DFT results

r2SCAN+rVV10 gives RbAgHfSeS$_2$ [#11] a V$_{zz}$(Rb) of -3.02 ×10²¹ V/m², a Rb quadrupolar asymmetry parameter η$_Q$ of 0.85, an abs(C$_Q$) for Rb of 9.73 MHz, a highest-frequency Rb NQR line of 5.43 MHz, a V$_{zz}$(Ag) of -1.66 ×10²¹ V/m² and an Ag quadrupolar asymmetry parameter η$_Q$ of 0.86.
DFT-r2SCAN predicts that Fe7Ni [Im-3m] has an average QTAIM atomic volume of Fe of 11.5 Å^3 and an average QTAIM atomic volume of Ni of 12.5 Å^3.